Calculated properties

According to r2SCAN-D4/SMD//B3LYP-D4, hydrolytic Hf–N bond scission by H2O in aqueous solution (oxidised hafnium nitride surface modelled as a Hf(OH)3-NH2 cluster) (hydrolyzed in pure water, 3 more waters included explicitly) (remark: this method missed its lab check; includes the metal's uptake of water; the metal may hold too few waters) has a Gibbs energy of the reactant complex relative to the separated reactants (25 °C) of -122.5 kJ/mol, a Gibbs energy of the transition state relative to the separated reactants (Hf-N breaks, 25 °C) of -75.8 kJ/mol and a Gibbs energy of the product complex relative to the separated reactants (25 °C) of -112.7 kJ/mol.
At the ωB97M-V/C-PCM//B3LYP-D4 level, the aqueous cleavage of the Ge-Ge bond of GeH-Ge at a corner of a ten-atom cage cut from germanium and capped with H, as on a (111) face (a cluster model of germanium) by HF (3 further explicit waters, etchant at 1 mol/L, dissociative path) (remark: this method missed its lab check) shows a Gibbs energy of the reactant complex relative to the separated reactants (25 °C) of 44.4 kJ/mol, a Gibbs energy of the first transition state relative to the separated reactants (Ge-Ge breaks and H transfer, 25 °C) of 219.4 kJ/mol, a Gibbs energy of the intermediate relative to the separated reactants (with the bond broken and nothing in its place, 25 °C) of 226.4 kJ/mol, a Gibbs energy of the second transition state relative to the separated reactants (Ge-F forms, 25 °C) of 209.6 kJ/mol and a Gibbs energy of the product complex relative to the separated reactants (25 °C) of 70.0 kJ/mol.
According to ωB97M-V/C-PCM//B3LYP-D4, the aqueous cleavage of the Si-O bond of Si(OH)-O at a corner of the cage Si4O6, whose other corners bear H (a cluster model of SiO2) by water (helped by H3PO4) (with 3 extra explicit water molecules and 1 M etchant, via an associative route) (remark: this method missed its lab check) has a Gibbs energy of the reactant complex relative to the separated reactants (25 °C) of 19.0 kJ/mol, a Gibbs energy of the first transition state relative to the separated reactants (Si-O forms, 25 °C) of 54.9 kJ/mol, a Gibbs energy of the intermediate relative to the separated reactants (adduct, 25 °C) of 52.6 kJ/mol, a Gibbs energy of the second transition state relative to the separated reactants (Si-O breaks and 2 H transfers, 25 °C) of 69.7 kJ/mol and a Gibbs energy of the product complex relative to the separated reactants (25 °C) of -31.8 kJ/mol.
At the LC-ωPBE-D3(BJ)/SMD//B3LYP-D4 level, the aqueous cleavage of the Si-C bond of Si(OH)2-CH2 in the ring Si(OH)2CH2(SiH2CH2)2 (a cluster model of SiC or SiCO) by HF (with 3 extra explicit water molecules and 1 M etchant, via an associative route) (remark: this method missed its lab check) shows a Gibbs energy of the reactant complex relative to the separated reactants (25 °C) of 22.4 kJ/mol, a Gibbs energy of the first transition state relative to the separated reactants (Si-F forms and 2 H transfers, 25 °C) of 93.1 kJ/mol, a Gibbs energy of the intermediate relative to the separated reactants (adduct, 25 °C) of 80.1 kJ/mol, a Gibbs energy of the second transition state relative to the separated reactants (Si-C breaks and 2 H transfers, 25 °C) of 183.1 kJ/mol and a Gibbs energy of the product complex relative to the separated reactants (25 °C) of -71.3 kJ/mol.
According to DLPNO-CCSD(T)/CBS//B3LYP-D4 plus ωB97M-V/SMD solvation, the wet-etch step in which aqueous NH2O⁻ breaks the Si-H bond of the silicon model cluster SiH2(SiH3)-H (with 3 extra explicit water molecules and 1 M etchant, via an associative route) (remark: this method missed its lab check) has a Gibbs energy of the reactant complex relative to the separated reactants (25 °C) of 24.6 kJ/mol, a Gibbs energy of the first transition state relative to the separated reactants (Si-O forms, 25 °C) of 33.5 kJ/mol, a Gibbs energy of the intermediate relative to the separated reactants (adduct, 25 °C) of 10.2 kJ/mol, a Gibbs energy of the second transition state relative to the separated reactants (Si-H breaks and H transfer, 25 °C) of 78.0 kJ/mol and a Gibbs energy of the product complex relative to the separated reactants (25 °C) of -53.4 kJ/mol.
According to ωB97M-V/SMD//B3LYP-D4, the oxidation of the Si–C bond in low-k OSG (modeled as a Si(OSiH3)(OH)2-CH3 cluster) by H2SO5 in water (3 additional explicit water molecules, 1 M preassociated etchant, stepwise oxidation) (remark: this method missed its lab check) has a Gibbs energy of the reactant complex relative to the separated reactants (25 °C) of 12.0 kJ/mol, a Gibbs energy of the first transition state relative to the separated reactants (Si-O forms and H transfer, 25 °C) of 76.7 kJ/mol, a Gibbs energy of the intermediate relative to the separated reactants (adduct, 25 °C) of 73.9 kJ/mol and a Gibbs energy of the product complex relative to the separated reactants (25 °C) of -330.0 kJ/mol.
At the r2SCAN-D4/SMD//B3LYP-D4 level, the aqueous cleavage of the Si-O bond of SiH2(GeH3)-OH (a cluster model of SiGe) by OH⁻ (3 further explicit waters, etchant at 1 mol/L, associative path) (remark: this method missed its lab check) shows a Gibbs energy of the reactant complex relative to the separated reactants (25 °C) of -17.2 kJ/mol, a Gibbs energy of the first transition state relative to the separated reactants (Si-O forms, 25 °C) of 36.9 kJ/mol, a Gibbs energy of the intermediate relative to the separated reactants (adduct, 25 °C) of 2.6 kJ/mol, a Gibbs energy of the second transition state relative to the separated reactants (Si-O breaks and H transfer, 25 °C) of 34.3 kJ/mol and a Gibbs energy of the product complex relative to the separated reactants (25 °C) of -18.1 kJ/mol.
According to ωB97M-V/C-PCM//B3LYP-D4, the aqueous cleavage of the Ge-Ge bond of GeH2-Ge on an edge of a ten-atom cage cut from germanium and capped with H, as on a (100) face (a cluster model of germanium) by F⁻ (1 M etchant, +3 explicit H2O, direct reaction, no adduct formed) (remark: this method missed its lab check) has a Gibbs energy of the reactant complex relative to the separated reactants (25 °C) of 48.4 kJ/mol, a Gibbs energy of the first intermediate relative to the separated reactants (with the bond broken and a new group on the center, 25 °C) of 118.1 kJ/mol, a Gibbs energy of the second intermediate relative to the separated reactants (with the bond broken and a new group on the center, 25 °C) of 125.4 kJ/mol, a Gibbs energy of the third transition state relative to the separated reactants (Ge-F breaks and H transfer, 25 °C) of 150.9 kJ/mol and a Gibbs energy of the product complex relative to the separated reactants (25 °C) of 90.4 kJ/mol.